First-principles data

Within r2SCAN meta-GGA, a sheet of Pb4O2SBr2 (C2/m) (1 layer) is found to have an ionization potential of 5.6 eV. Within PBEsol+D3, the (10-11) MgBe$_{2}$N$_{2}$ surface (No. 164) (9.1 Å thick film) is found to have an ionization potential of 4.2 eV. Within GGA-PBEsol, the (010) Ag$_{2}$SiSe$_{3}$ surface (No. 14) (3.4 Å thick film) is found to have an ionization potential of 5.3 eV. Within GGA-PBEsol, the (110) GaAl$_{4}$N$_{5}$ surface (No. 87) (18.3 Å thick film) is found to have an ionization potential of 5.2 eV. Within r2SCAN meta-GGA, the (001) thallium astatide surface (No. 225) (7.0 Å thick film) (remark: doubtful: the k-points may have missed a band edge, or a crossing of bands) is found to have an ionization potential of 5.3 eV. A free-standing 2D crystal of Hf$_{3}$ZrS$_{8}$ (No. 166) (2-layer) was studied in r2SCAN+D3(BJ), where its ionization potential equals 6.7 eV. Within HSE06 hybrid DFT, the (010) MgHgS$_{2}$ surface (No. 8) (4.1 Å thick film) is found to have an ionization potential of 6.7 eV. The (110) surface of KO (Cmce) (4.8 Å film) was studied in r2SCAN meta-GGA, where its ionization potential equals 2.3 eV. Within GGA-PBEsol, the (010) LiC$_{2}$HO$_{2}$ surface (No. 2) (14.1 Å thick film) is found to have an ionization potential of 6.3 eV. the (110) HgSb$_{2}$ surface (No. 141) (8.2 Å thick film) was studied in r2SCAN+SOC, where its ionization potential equals 4.4 eV. the (11-20) GaBNP surface (No. 156) (6.4 Å thick film) was studied in HSE12s+SOC, where its ionization potential equals 5.8 eV. the (11-20) Ga$_{5}$N$_{2}$PAs$_{2}$ surface (No. 160) (5.5 Å thick film) was studied in r2SCAN meta-GGA (remark: doubtful: the cell's symmetry or starting geometry may have kept it from a lower structure), where its ionization potential equals 5.3 eV. the (110) Sr$_{2}$PtH$_{6}$ surface (No. 64) (10.3 Å thick film) was studied in LAK, where its ionization potential equals 4.0 eV. Within r2SCAN+D3(BJ), the (11-20) MgZn$_{2}$O$_{3}$ surface (No. 164) (6.0 Å thick film) is found to have an ionization potential of 5.1 eV. A sheet of GaS (C2/m) (2 layers) was studied in DFT-LDA, where its ionization potential equals 6.0 eV. When GaS (P63/mmc) is measured, the ionisation energy is 6.5 eV. Within HISS+SOC, the (010) CdZn$_{3}$Te$_{4}$ surface (No. 8) (8.7 Å thick film) is found to have an ionization potential of 5.8 eV. Within DFT-LDA, the (11-20) InGa$_{4}$N$_{2}$As$_{3}$ surface (No. 160) (7.4 Å thick film) is found to have an ionization potential of 5.0 eV. the (010) PbSnSSe surface (No. 11) (6.3 Å thick film) was studied in TM, where its ionization potential equals 4.5 eV. Within GGA-PBEsol, the (001) barium hafnium sulfide surface (No. 62) (6.9 Å thick film) (remark: doubtful: the cells may differ in a second way, such as a distortion that only some of them made, so their differences needn't come from the stated change) is found to have an ionization potential of 6.0 eV. Within HSE06 hybrid DFT, the (100) YPdAs surface (No. 62) (10.4 Å thick film) is found to have an ionization potential of 2.4 eV. Within r2SCAN meta-GGA, the (010) In$_{5}$AsSb$_{4}$ surface (No. 44) (11.4 Å thick film) is found to have an ionization potential of 4.8 eV. The (100) surface of RbMgBi (P4/nmm) (9.9 Å film) was studied in GGA-PBEsol, where its ionization potential equals 3.3 eV. Within rVV10, a free-standing 2D crystal of Sb$_{6}$Se$_{2}$Te$_{7}$ (No. 8) (2-layer) (remark: doubtful) is found to have an ionization potential of 5.0 eV. The (010) surface of CuGa2AsSe2 (Cmc21) (10.3 Å film) was studied in r2SCAN+D3(BJ)-ATM, where its ionization potential equals 5.0 eV. Within DFT-LDA, the (11-20) MgCdZn$_{2}$Te$_{4}$ surface (No. 156) (8.8 Å thick film) is found to have an ionization potential of 5.7 eV. A neutral tellurium-on-platinum antisite in a sheet of PtTeCl$_{2}$ (32 atoms per supercell) was studied in HSE06 hybrid DFT, where its ionization potential equals 7.1 eV. the (001) K$_{2}$HgCl$_{4}$ surface (No. 12) (20.6 Å thick film) was studied in r2SCAN meta-GGA, where its ionization potential equals 6.1 eV. the (11-20) Sr$_{2}$Au$_{2}$PAs surface (No. 187) (4.4 Å thick film) was studied in optB88-vdW, where its ionization potential equals 3.9 eV. the (001) Ca$_{5}$Se$_{4}$Te surface (No. 87) (11.9 Å thick film) was studied in PBEsol+D3, where its ionization potential equals 4.6 eV. Within r2SCAN+D4, the (100) Al$_{2}$TeSe$_{4}$ surface (No. 87) (11.2 Å thick film) is found to have an ionization potential of 6.0 eV. Within DFT-LDA, a free-standing 2D crystal of tin(II) bromide (No. 164) (2-layer) is found to have an ionization potential of 6.6 eV. Within r2SCAN meta-GGA, the (100) LiBaBi surface (No. 129) (14.9 Å thick film) is found to have an ionization potential of 2.9 eV.